Within r²SCAN, triclinic Bi24O37 [No. 1] is found to have a formation energy of -1.2 eV atom⁻¹.

Within r2SCAN+rVV10, rhombohedral GeSbTe3 [No. 148] is found to have a formation energy of -0.1 eV atom⁻¹.

Within r2SCAN+rVV10, In2Se3 [Cc] is found to have a formation energy of -0.7 eV atom⁻¹. Experiment gives In2Se3 (hexagonal) a formation enthalpy of -0.711 eV/atom.

rhombohedral Ra2Ni9B6 [No. 167] was studied in r²SCAN, where its formation energy equals -0.3 eV atom⁻¹.

Within r²SCAN, TlGaF4 [I4/mcm] is found to have a formation energy of -2.6 eV atom⁻¹.

Within r²SCAN, Cu2AlBS4 [I-4] is found to have a formation energy of -0.7 eV atom⁻¹.

monoclinic Zr6Pb2C3Bi4 [No. 12] was studied in r²SCAN, where its formation energy equals -0.6 eV atom⁻¹.

monoclinic Bi5InO6(NO3)4F2 [No. 3] was studied in optB86b-vdW, where its formation energy equals -1.1 eV atom⁻¹.

Within r2SCAN+rVV10, KCo2Sb2 [I4/mmm] is found to have a formation energy of -0.1 eV atom⁻¹.

Within HSEsol, triclinic Mg11Cd6SnSe6S12 [No. 1] is found to have a formation energy of -1.2 eV atom⁻¹.

triclinic Cs8Co3FeW3ReN14 [No. 1] was studied in r²SCAN, where its formation energy equals -0.4 eV atom⁻¹.

Within HSE, tetragonal MgBeS2 [No. 122] is found to have a formation energy of -1.3 eV atom⁻¹.